Calculations on mobile electrons in trigonal In$_{2}$S$_{6}$Zn$_{3}$ [P3m1] with HSE06 + spin-orbit coupling yield a S at carrier concentration 1e+18 cm⁻³ and T = 600 K of -390 μV K⁻¹, a S at carrier concentration 1e+19 cm⁻³ and T = 600 K of -202 μV K⁻¹ and a S at carrier concentration 1e+20 cm⁻³ and T = 600 K of -65 μV K⁻¹.
Calculations on monoclinic GdO$_{9}$Ta$_{3}$ [C2/m] with r2SCAN meta-GGA yield a d$_{NN}$(Ta–O) of 1.91 angstrom and a d$_{NN}$(Gd–O) of 2.38 angstrom.
Calculations on monoclinic Al$_{3}$AsSe$_{3}$ [Cm] with r²SCAN+rVV10 and r²SCAN yield a frequency of the most intense Raman mode of 168 cm^-1, a percentage of the total Raman spectral area in the strongest line of 39, a scattering efficiency per unit path length and solid angle of the strongest Raman peak of 1000 ×10⁻⁹ per cm per sr, a sum of the scattering efficiencies of all Raman lines of 2700 ×10⁻⁹ per cm per sr and a mean ε$_{∞}$ of 6.07.
With r2SCAN meta-GGA, we obtain for Zr2Ru3Sb2 [R3m] an ε(0) of 44.4.
With r2SCAN meta-GGA, we obtain for orthorhombic O$_{3}$Rh$_{2}$ [Pbcn] an ε(0) of 16.9.
Calculations on p-type transport in tetragonal AlHO$_{4}$Sr$_{3}$ [I4/mcm] with r²SCAN + spin-orbit coupling yield a S at carrier concentration 1e+18 cm⁻³ and T = 300 K of 703 μV K⁻¹, a S at carrier concentration 1e+19 cm⁻³ and T = 300 K of 505 μV K⁻¹, a S at carrier concentration 1e+20 cm⁻³ and T = 300 K of 310 μV K⁻¹ and a S at carrier concentration 1e+21 cm⁻³ and T = 300 K of 134 μV K⁻¹.
Calculations on electrons in Li2ZnGeO4 [Pmn21] with HSE06 + spin-orbit coupling yield a maximum power factor divided by relaxation time at 300 K of 2.6 ×10¹⁰ W/(m K² s), a maximum power factor divided by relaxation time at 600 K of 7.3 ×10¹⁰ W/(m K² s) and a maximum power factor divided by relaxation time at 900 K of 13 ×10¹⁰ W/(m K² s).
With HSE06 + spin-orbit coupling, we obtain for electrons in In2AlF9 [P321] a maximum power factor divided by relaxation time at 300 K of 3.0 ×10¹⁰ W/(m K² s), a maximum power factor divided by relaxation time at 600 K of 8.3 ×10¹⁰ W/(m K² s) and a maximum power factor divided by relaxation time at 900 K of 15 ×10¹⁰ W/(m K² s).
Calculations on orthorhombic CaZrO3 [Pnma] with r2SCAN meta-GGA yield a phonon contribution to the Helmholtz free energy (T = 50 K) of 60 meV per atom, a phonon contribution to the Helmholtz free energy (T = 100 K) of 59 meV per atom, a phonon contribution to the Helmholtz free energy (T = 200 K) of 50 meV per atom, a phonon contribution to the Helmholtz free energy (T = 298 K) of 33 meV per atom, a phonon contribution to the Helmholtz free energy (T = 600 K) of -57 meV per atom and a phonon contribution to the Helmholtz free energy (T = 1000 K) of -233 meV per atom.
Calculations on electrons in β-GeSe2 [P21/c] with r²SCAN + spin-orbit coupling yield a S at carrier concentration 1e+18 cm⁻³ and T = 300 K of -532 μV K⁻¹, a S at carrier concentration 1e+19 cm⁻³ and T = 300 K of -337 μV K⁻¹, a S at carrier concentration 1e+20 cm⁻³ and T = 300 K of -161 μV K⁻¹ and a S at carrier concentration 1e+21 cm⁻³ and T = 300 K of -20 μV K⁻¹.
With r²SCAN and r²SCAN+rVV10, we obtain for monoclinic I$_{3}$NbO [C2] (remark: signs depend on the cell's orientation) a purely electronic Pockels coefficient r22 of -3.61 pm/V, a purely electronic Pockels coefficient r32 of -1.49 pm/V, a purely electronic Pockels coefficient r12 of -1.49 pm/V, a purely electronic Pockels coefficient r43 of -1.64 pm/V, a purely electronic Pockels coefficient r61 of -1.63 pm/V and a purely electronic Pockels coefficient r52 of 0.00 pm/V.
With r²SCAN+U, we obtain for rhombohedral GaO$_{8}$V$_{3}$Zn$_{2}$ [R-3] (at 300 K) a κ$_{L}$ along a in a single 100 nm grain of 9.6 W m-1 K-1, a phonon thermal conductivity in the b direction inside one 100 nm grain of 9.6 W m-1 K-1 and a single-grain lattice thermal conductivity κ$_{l}$ (c axis, 100 nm grain) of 10 W m-1 K-1.
Calculations on tetragonal ordered ZnGe$_{0.5}$Si$_{0.5}$As$_{2}$ [I-42m] (at 300 K) with r2SCAN meta-GGA yield a frequency ω at which the normalized cumulative κ$_{L}$ of 100 nm grains reaches 50% of 73 cm^-1 and a frequency ω at which the normalized cumulative κ$_{L}$ of 100 nm grains reaches 90% of 163 cm^-1.
With r2SCAN meta-GGA, we obtain for orthorhombic O$_{8}$W$_{2}$Zr [Pmn2$_{1}$] a formation energy per atom of -2.66 eV/atom.
With r²SCAN+U, we obtain for trigonal F$_{6}$MgSrV [P-31c] (at 600 K) a κ$_{ph}$ of 2.1 W m-1 K-1, a monoisotopic lattice thermal conductivity of 2.1 W m-1 K-1, a phonon thermal conductivity κ$_{ph}$ in grains of size 100 nm of 1.9 W m-1 K-1, a phonon thermal diffusivity D$_{ph}$ of 0.77 mm²/s, a constant-volume heat capacity of 2.79 MJ/(m³ K) and an anharmonic linewidth/frequency (heat-capacity-weighted, %) of 5.8.
With r2SCAN meta-GGA, we obtain for rhombohedral ordered Mg$_{0.5}$Hg$_{0.5}$S [R3m] (at 300 K) a phononic part of the thermal conductivity for heat flow along the crystallographic a axis of 4.0 W m-1 K-1, a lattice contribution to the b-axis thermal conductivity of 4.0 W m-1 K-1 and a lattice part of the thermal conductivity along c of 1.5 W m-1 K-1.